{"formula": "BaZn4La", "sg": "No. 216", "xc": "AM05", "DOS within ~0.2 eV of E_F [states/eV per atom]": 0.803}
{"formula": "TiAg2In", "sg": "No. 225", "xc": "r2SCAN-L", "DOS within ~0.2 eV of E_F [states/eV per atom]": 0.608, "mean carrier speed at the Fermi energy [10⁵ m/s]": 3.655}
{"formula": "CdSn3Se4", "sg": "No. 123", "xc": "DFT-PBEsol", "DOS within ~0.2 eV of E_F [states/eV per atom]": 0.122, "Voigt–Reuss–Hill shear modulus [GPa]": 27.54, "Hill Young's modulus E_H [GPa]": 71.26, "elastic modulus C11 [GPa]": 91.53, "elastic modulus C12 [GPa]": 56.95, "elastic modulus C13 [GPa]": 20.73}
{"formula": "V5Pb", "sg": "No. 65", "xc": "DFT-HSE06", "DOS within ~0.2 eV of E_F [states/eV per atom]": 0.543}
{"formula": "Cr3N", "sg": "No. 187", "xc": "DFT-PBEsol", "DOS within ~0.2 eV of E_F [states/eV per atom]": 1.368, "mean carrier speed at the Fermi energy [10⁵ m/s]": 1.914, "spin polarization P close to the Fermi level [%]": -3.54, "maximum site-projected spin moment [Bohr magnetons]": 0.223}
{"formula": "MgSc2Zr", "sg": "P4/mmm", "xc": "SOGGA", "DOS within ~0.2 eV of E_F [states/eV per atom]": 1.128, "mean carrier speed at the Fermi energy [10⁵ m/s]": 2.256}
{"formula": "CaZrP", "sg": "No. 129", "xc": "OFR2", "DOS within ~0.2 eV of E_F [states/eV per atom]": 0.295}
{"formula": "Sc6TaNbO2", "sg": "No. 225", "xc": "HSE12s", "DOS within ~0.2 eV of E_F [states/eV per atom]": 1.028}
{"formula": "ScZr2N3", "sg": "Immm", "xc": "DFT-r2SCAN", "DOS within ~0.2 eV of E_F [states/eV per atom]": 0.258, "Drude plasma energy ħω_p averaged over directions [eV]": 6.988, "mean ρ_0 × λ over crystal directions [10⁻¹⁶ Ω m²]": 9.546}
{"formula": "SrMgLaIn", "sg": "P4mm", "xc": "SCAN+rVV10", "DOS within ~0.2 eV of E_F [states/eV per atom]": 0.745, "mean carrier speed at the Fermi energy [10⁵ m/s]": 3.179}
{"formula": "CdZrIrNi", "sg": "No. 216", "xc": "DFT (LDA)", "DOS within ~0.2 eV of E_F [states/eV per atom]": 0.614, "mean carrier speed at the Fermi energy [10⁵ m/s]": 4.512}
{"formula": "BaCaAuAg", "sg": "No. 38", "xc": "WC", "DOS within ~0.2 eV of E_F [states/eV per atom]": 0.638, "mean carrier speed at the Fermi energy [10⁵ m/s]": 4.600}
{"formula": "KSrMg4", "sg": "F-43m", "xc": "WC", "remark": "doubtful", "DOS within ~0.2 eV of E_F [states/eV per atom]": 0.753}
{"formula": "Li2AuCu3", "sg": "P4/mmm", "xc": "DFT (LDA)", "DOS within ~0.2 eV of E_F [states/eV per atom]": 0.301}
{"formula": "Nb3Au", "sg": "Pm-3n", "case": "-0.5% biaxial strain in the (110) plane", "xc": "vdW-DF3-opt2", "DOS within ~0.2 eV of E_F [states/eV per atom]": 1.411, "strain-induced change in total energy [meV/atom]": 0.716, "mean in-plane normal stress in the tension-positive convention [GPa]": -1.349}
{"formula": "Nb5Cr", "sg": "No. 65", "case": "at 20 GPa", "xc": "DFT-HSE06", "DOS within ~0.2 eV of E_F [states/eV per atom]": 0.876}